optB88-vdW gives Sn2GeSi11C2 (Cm) (remark: doubtful: it includes the strain energy of another functional's geometry) an enthalpy of formation of 0.36 eV atom⁻¹.